DFT results

LaNi₂Ga₂ in I4/mmm; r2SCAN meta-GGA; imaginary part of the interband dielectric function at 3 eV: 8.6; imaginary part of the interband dielectric function at 5 eV: 7.1
TiTe₂ in P6₃mc; r2SCAN+rVV10; imaginary part of the interband dielectric function at 3 eV: 12; imaginary part of the interband dielectric function at 5 eV: 6.1
Au₄InGe in C2/m; r2SCAN meta-GGA; imaginary part of the interband dielectric function at 3 eV: 10; imaginary part of the interband dielectric function at 5 eV: 5.0
LaAg₆In₆ in Immm; r2SCAN meta-GGA; imaginary part of the interband dielectric function at 0.5 eV: 61; imaginary part of the interband dielectric function at 0.75 eV: 46; imaginary part of the interband dielectric function at 1 eV: 45; imaginary part of the interband dielectric function at 1.25 eV: 44; imaginary part of the interband dielectric function at 1.5 eV: 41; imaginary part of the interband dielectric function at 2 eV: 22
Mg₅PdAl in P4/mmm; r2SCAN meta-GGA; imaginary part of the interband dielectric function at 3 eV: 6.7; imaginary part of the interband dielectric function at 5 eV: 2.0
Mg₈IrSn₂ in Immm; r2SCAN meta-GGA; imaginary part of the interband dielectric function at 0.5 eV: 41; imaginary part of the interband dielectric function at 0.75 eV: 19; imaginary part of the interband dielectric function at 1 eV: 16; imaginary part of the interband dielectric function at 1.25 eV: 20; imaginary part of the interband dielectric function at 1.5 eV: 29; imaginary part of the interband dielectric function at 2 eV: 34
Ba₄Pd₂Ag₅ in P2/m; r2SCAN meta-GGA; imaginary part of the interband dielectric function at 3 eV: 7.4; imaginary part of the interband dielectric function at 5 eV: 3.4
Sc2NiPt in P4/mmm; r2SCAN meta-GGA; imaginary part of the interband dielectric function at 0.5 eV: 33; imaginary part of the interband dielectric function at 0.75 eV: 19; imaginary part of the interband dielectric function at 1 eV: 11; imaginary part of the interband dielectric function at 1.25 eV: 6.9; imaginary part of the interband dielectric function at 1.5 eV: 6.6; imaginary part of the interband dielectric function at 2 eV: 7.5
Ru2PdGa3 in P4/mmm; r2SCAN meta-GGA; imaginary part of the interband dielectric function at 0.5 eV: 43; imaginary part of the interband dielectric function at 0.75 eV: 30; imaginary part of the interband dielectric function at 1 eV: 18; imaginary part of the interband dielectric function at 1.25 eV: 15; imaginary part of the interband dielectric function at 1.5 eV: 9.2; imaginary part of the interband dielectric function at 2 eV: 12
Tl2GeAs2Te6 in P-3; r2SCAN+rVV10; imaginary part of the interband dielectric function at 0.5 eV: 24; imaginary part of the interband dielectric function at 0.75 eV: 20; imaginary part of the interband dielectric function at 1 eV: 9.5; imaginary part of the interband dielectric function at 1.25 eV: 5.9; imaginary part of the interband dielectric function at 1.5 eV: 5.6; imaginary part of the interband dielectric function at 2 eV: 12
Zr₂AsPS₂ in Imm2; r2SCAN meta-GGA; imaginary part of the interband dielectric function at 3 eV: 14; imaginary part of the interband dielectric function at 5 eV: 11
Ca₄Pd in I4₁/amd; r2SCAN meta-GGA; imaginary part of the interband dielectric function at 3 eV: 2.0; imaginary part of the interband dielectric function at 5 eV: 2.4